{"compound": "IrPt4", "space_group": "R-3m", "method": "r2SCAN meta-GGA", "shortest Ir–Pt distance [angstrom]": 2.72, "NN Pt–Pt separation [angstrom]": 2.78}
{"compound": "Ti2NiAs", "space_group": "P21/m", "method": "r2SCAN meta-GGA", "arsenic 4p occupation number per atom": 4.0, "centroid of the occupied As 4p PDOS (E_F = 0) [eV]": -4.45}
{"compound": "Sc3CS2", "space_group": "C2/m", "method": "r2SCAN meta-GGA", "remark": "metallic, and in good metals electrons carry most of the heat", "Pugh's ratio B/G": 1.36, "speed of sound (longitudinal) [km/s]": 8.10, "speed of sound (transverse waves) [km/s]": 4.93, "Debye velocity [km/s]": 5.45, "θ_Debye [K]": 643, "glass limit of κ_lat [W m-1 K-1]": 1.6}
{"compound": "MgZr2Al3", "space_group": "R-3m", "method": "r2SCAN meta-GGA", "bare intraband plasma frequency ħω_p [eV]": 2.76, "unscreened plasma energy (minimum over polarisation directions) [eV]": 2.54, "lowest plasmon energy [eV]": 15.66, "solar absorptance of an opaque sample [%]": 44, "luminous transmittance of a 10 nm thick film [%]": 19, "hyperbolic window width [eV]": 0.00}